formula & space group & case & method & remark & result \\
\hline
amorphous mixed oxide of indium, gallium and zinc in the atomic proportions 1:3:6 & - & O atom (bonded to 1 In, 1 Ga and 2 Zn at 1.93 to 2.12 Å), sample 4, generated by quenching, no defect introduced & LAK on r2SCAN geometries & such values missed their lab check; a learned potential made the glass & ¹⁷O quadrupole coupling C_Q (eQV_zz/h) -1.61 MHz \\
LuNi$_2$Si$_2$ & I4/mmm, No. 139 & - & RPBE & not checked against measurements & square of the intraband plasma energy along the a axis 19.5 eV²; squared Drude plasma frequency (ħω_p)² along c 35.1 eV² \\
gas-phase dissociation AlMeBr2⁻ → AlMeBr + Br⁻ & - & - & ωB97M-V//ωB97X-D3(BJ) & not checked against measurements & energy of dissociation at 0 K 2.01 eV \\
polar orthorhombic (Pca21) Hf$_{0.5}$Zr$_{0.5}$O$_2$ with Si on 6.25% of the cation sites & - & no applied stress, one quasirandom Hf$_{15}$Zr$_{15}$Si$_2$O$_{64}$ supercell, single-domain homogeneous reversal by way of the T phase (P4_2/nmc) & r2SCAN+rVV10 & not checked against measurements; the tetragonal structure is distorted & ΔE(reversed − initial), same dopant site occupancy 2.6 meV per formula unit; P$_s$ along c (ΔP/2) 41.7 μC/cm² \\
gas-phase ligand exchange Rh(C2H4)2(acac) + AlH3 → RhH(C2H4)2 + AlH2(acac) & - & acac: acetylacetonate & transition-state theory with Eckart tunneling on ωB97M-V//ωB97X-D3(BJ) & not checked against measurements; in ωB97M-V at 300 °C it's limited by collisions, so only an upper bound; overstated, as the saddle lies below the reactants & base-10 logarithm of the high-pressure-limit probability of reaction per collision at 100 °C 0.0; base-10 logarithm of the high-pressure-limit probability of reaction per collision at 200 °C 0.0; base-10 logarithm of the high-pressure-limit probability of reaction per collision at 300 °C 0.0; base-10 logarithm of the high-pressure-limit probability of reaction per collision at 400 °C 0.0 \\
diamond cubic Si & - & Sn$_\text{Si}$–Vac$_\text{Si}$ complex, lowest formation energy configuration for each q & HSE06 & the spin is unsure & formation energy change ΔE$_{form}$ of the defect in charge state 0 for a -1.5% hydrostatic change in cell volume -107 meV; formation energy change ΔE$_{form}$ of the defect in charge state 0 for a +1.5% hydrostatic change in cell volume 93 meV; strain-induced change in formation energy of the defect in charge state 0, most favourable orientation, (001) biaxial strain of -2% -232 meV; strain-induced change in formation energy of the defect in charge state 0, most favourable orientation, (001) biaxial strain of +2% 111 meV; formation enthalpy change of the defect in charge state 0 with uniaxial loading along [110] to -1% strain, preferred orientation -111 meV; formation enthalpy change of the defect in charge state 0 with uniaxial loading along [110] to +1% strain, preferred orientation -30 meV \\
clean Cu(111) & - & reaction Hf(NMe2)4 → C8H23HfN4* + H* (by C-H scission; Hf(NMe2)4 = tetrakis(dimethylamido)hafnium) at a full inhibitor layer of hexafluoroacetylacetone (enol) (bound by Hhfac → C5HO2F6* + ½ H2; 2.7 per nm²), 1.48 nm² supercell, gas pressure 10 Pa & transition-state theory on r2SCAN+rVV10 & not checked against measurements; the inhibitors move aside, over an unknown barrier; with estimated vibrations & activation energy for reaction out of the adsorbed state from the Arrhenius equation at 250 °C 0.81 eV; log₁₀ of the Arrhenius prefactor for the surface reaction starting from the adsorbed state, in s⁻¹, at 250 °C 9.9; log10 of the rate constant from the adsorbed state in s⁻¹ at 250 °C 2.1; log k$_b$ (base 10, backward reaction, s⁻¹) at 250 °C 8.9; log10 of the reactive uptake coefficient at 250 °C -11.9 \\
SiHF adsorbed on Si-terminated IrSi(011) (axes b < a < c) & - & - & rev-vdW-DF2 & this method missed its lab check & formation energy E$_f$ with respect to gaseous HF, SiH$_4$ and H$_2$ -2.60 eV \\
the gas-phase reaction Ti(OMe)4 + HF → TiF(OMe)3 + MeOH & - & - & CCSD(T)//PBE0-D3(BJ) & not checked against measurements; the reactants first form a complex; the barrier from the reactants' complex may be much higher & single-step enthalpy barrier at 298 K from separated reactants -27.6 kJ/mol \\
C & Fd-3m, No. 227 & point defect Si$_\text{i}$, charge q = 0, 2S = 2, n$_{def}$ = 1×10²⁰ cm⁻³, T = 300 K, BTE-RTA & HSE06 (partly with r2SCAN force constants) + T-matrix and Boltzmann transport & the same calculation in r2SCAN missed its lab check; leaves out scattering by the defect's spin or reorientation; from a small supercell, whose images affect the defect strongly & frequency below which phonons carry 50% of the heat 4.7 THz; MFP below which phonons contribute 50% of the lattice thermal conductivity 2500 nm \\
elementary step O$_2$* → 2O* on Rh(111) with an O precoverage of 6.0 × 10¹⁴ atoms/cm² & - & surface cell area 1.01 nm² & rev-vdW-DF2 & this method missed its lab check on clean surfaces' barriers & activation energy from the adsorbed reactant 0.42 eV; reverse reaction barrier with respect to separately adsorbed products 2.40 eV; ΔΔE_TS (covered − clean, each vs. gas phase) 0.69 eV \\
Si$_4$O$_5$N$_2$ on (001)-oriented Si & - & Si dangling bond (backed by three Si, a model of the Pb1 centre) near the interface, 1.0 Å into the Si from interface 2, total charge 0, reaction: Si-H → bare Si + H in a nearby bond & r2SCAN + transition-state theory with a kT/h prefactor & one path at one site in one model; the same calculation in HSE06 missed its lab check & common logarithm of the forward rate coefficient in s⁻¹, with zero-point correction, at 125 °C -16.9; common logarithm of the forward rate coefficient in s⁻¹, with zero-point correction, at 400 °C -4.5 \\
an O vacancy in amorphous InGaZnO4 (cooled at 3 K/ps) & - & mean over samples & r2SCAN + transition-state theory & a learned potential made the glass; not checked against measurements & log10 diffusion coefficient (cm²/s) of the defect with charge +2 at T = 100 °C -21.5; log10 diffusion coefficient (cm²/s) of the defect with charge +2 at T = 200 °C -17.1; log10 diffusion coefficient (cm²/s) of the defect with charge +2 at T = 300 °C -14.4; log10 diffusion coefficient (cm²/s) of the defect with charge +2 at T = 400 °C -12.4 \\
aqueous cleavage of the Si-N bond of Si(OH)3-NHSiH3 (a cluster model of silicon nitride) by water (helped by acetic acid) & - & associative attack at 1 molar etchant, with 3 more water molecules included explicitly & PBE0-D3(BJ)/SMD//B3LYP-D4 & this method missed its lab check; the change with temperature is unreliable; ωB97M-V's Si-N barriers are far below those from measured etch rates & log10 of the pseudo-first-order Eyring rate constant per bond in s⁻¹ at 80 °C and 1 mol/L etchant 4.3 \\
two H trapped at one O vacancy in amorphous In–Ga–Zn–O with an In:Ga:Zn cation ratio of 1:1:4 & - & averaged over sites & HSE06 & a learned potential made the glass; not checked against measurements; a larger cell would probably lower r2SCAN's barrier at some sites & lowest single-hop energy barrier to association of two cation-bound H atoms into H$_2$ at net charge 0 1.64 eV \\
Ru(0001), with a quarter layer of O in hcp hollows (2×2) & - & MoF6 adsorbed, 1.01 nm² cell & transition-state theory on optB88-vdW//r2SCAN+rVV10 & not checked against measurements & k$_B$ T² d ln k$_{des}$/dT for molecular desorption at 250 °C 0.71 eV; 150 °C rate constant for desorption as the intact molecule, as log10(k/s⁻¹) 8.3; 250 °C rate constant for desorption as the intact molecule, as log10(k/s⁻¹) 9.9; 350 °C rate constant for desorption as the intact molecule, as log10(k/s⁻¹) 11.0; 450 °C rate constant for desorption as the intact molecule, as log10(k/s⁻¹) 11.8 \\
4H-SiC & - & O$_\text{C}$–Vac$_\text{C}$ complex, 4H polytype, charge -1, spin 1/2, on the hexagonal site of C and the quasi-cubic site of C, about Cs symmetry, nucleus: Si with 3 C at 1.89 to 1.94 Å and 1 Si at 2.30 Å, 2.3 Å from the atom with the most spin & PBEsol on HSE06 geometries & the isotropic part lacks core polarization & Fermi-contact hyperfine coupling a for silicon-29 11.9 MHz; silicon-29 dipolar hyperfine coupling constant (A∥ − A$_{iso}$)/2 0.88 MHz \\
free-standing (-111) slab of monoclinic (P21/c) HfO$_2$ with 6 cation layers & - & unpassivated, 44 Å² cell containing 2 Sc_Hf and 1 oxygen vacancy, dopants in the second cation layer from the surface & LDA on r2SCAN+rVV10 geometries & the same calculation in r2SCAN+rVV10 missed its lab check & segregation energy from the film's middle (negative if favorable) -0.115 eV per Sc \\
Ir(CH$_2$CHCH$_2$)(CO)$_3$* + O* → Ir(CO)$_3$* + CH$_2$CH(CH$_2$)O* on Ir(111) & - & - & harmonic transition-state theory on rev-vdW-DF2 & this method missed its lab check on barriers; a bond is so stretched that an adsorbate may be little more than its pieces; a ligand is bound by another atom than usual; the saddle is only one stage's, and another may be higher; the barrier may be far too high, as the path may not begin at the reactant's lowest pose; DFT didn't follow the whole path & log10 of the forward rate constant in s⁻¹ at 200 °C, per site at unit coverages -13.6; log10 of the forward rate constant in s⁻¹ at 300 °C, per site at unit coverages -9.0; log10 of the forward rate constant in s⁻¹ at 400 °C, per site at unit coverages -5.7 \\
tetragonal Mo$_5$Si$_3$ & - & - & RPBE & not checked against measurements & square of the intraband plasma energy along the a axis 11.1 eV²; squared Drude plasma frequency (ħω_p)² along c 9.46 eV² \\
bare C54-TiSi2(001) versus methylated amorphous SiO2 (a model of SiOCH), with 2.8 Si-CH3 and 1.4 OH per nm² & - & initial uptake of tricarbonyl(trimethylenemethane)ruthenium after the inhibitor bis(dimethylamino)dimethylsilane (100 Pa; a layer with a one-molecule gap in each cell wherever it stays, which leaves SiOCH with none), P$_{prec}$ = 10 Pa & transition-state theory on optB88-vdW//r2SCAN+rVV10 (no better than guessing on published processes) & r2SCAN+rVV10 missed its lab check on sticking probabilities; first steps on ideal surfaces, not a film's selectivity; one patch of a glass that a learned potential made; the slab has a lower form; the slab may have a lower form; this approach missed its lab check on selectivity; uptake on SiOCH may be too low; uptake on TiSi2(001) may be too high & log₁₀(r(TiSi$_2$(001))/r(SiOCH)), T = 150 °C 8.2 \\
β-Si$_3$N$_4$(0001) with surface group densities of 6.0 nm⁻² for NH$_2$ and 6.0 nm⁻² for NH & - & etch step (*N)2(*NH)Si(CF3) + HF(g) → (*N)2SiF(CF3) + *NH2 (HF breaking the Si-N back bond (to *NH)), 1.50 nm² surface cell & r2SCAN+rVV10 & - & interatomic distance between the newly bonded Si and F atoms in the product 1.67 Å; interatomic distance between the newly bonded N and H atoms in the product 1.00 Å \\
gaseous BFI & - & name: fluoroiodoboron & ωB97M-V//ωB97X-D3(BJ) & - & first adiabatic ionization energy 7.32 eV \\
amorphous mixed oxide of indium, gallium and zinc in the atomic proportions 1:2:1 & - & O atom (bonded to 1 In and 2 Ga; 2.90 Å from the defect) at interstitial H (charge +1; as a hydroxyl; nearest metals Ga at 2.3 Å, Zn at 2.4 Å, Ga at 2.5 Å, Zn at 2.7 Å and Ga at 2.9 Å) & r2SCAN & not checked against measurements; a learned potential made the glass; without the cell's charged background, about 0.2 eV higher per unit of positive charge; with the core hole its sign may differ & initial-state O 1s core-level binding energy shift relative to the O average in the defect-free film -0.01 eV; initial-state ΔBE(O 1s) vs. the same atom without the defect -0.28 eV \\